Simulation summary

[r²SCAN] hexagonal Sc₃Rh₂PdGa₃ (P6̄2m): ΔE_f = -0.90 eV per atom
[r2SCAN+rVV10] orthorhombic TaWS₄ (Cmm2): ΔE_f = -1.05 eV per atom
[r²SCAN] tetragonal LaThTaN₄ (I4mm): ΔE_f = -1.67 eV per atom
[r²SCAN] CaAu2Sn2 (P4/nmm): ΔE_f = -0.50 eV per atom
[r²SCAN] Ca2LaCu6 (P6/mmm): ΔE_f = -0.11 eV per atom
[r²SCAN] orthorhombic CaScZn₁₀ (Pmmm): ΔE_f = -0.26 eV per atom
[r²SCAN] tetragonal Mg₂TiGa (P4/mmm): ΔE_f = -0.18 eV per atom
[r2SCAN+rVV10] C13H13CuKN2O3S (P-1): ΔE_f = -0.28 eV per atom